DFT results

Q: What does r2SCAN+rVV10 give for KBa6Ag3Te14 [P6_3/mcm]?
A: The net moment is 0.00 μB per atom.

Q: What does HSE06+D3 give for GeSe2 [C2/c]?
A: The net moment is 0.00 μB per atom.

Q: What does r2SCAN+rVV10 give for Bi2SbAsO8 [P-1]?
A: The net moment is 0.00 μB per atom.

Task: estimate the r2SCAN result for CaIr2Si2 [I4/mmm].
Answer: net moment 0.00 μB per atom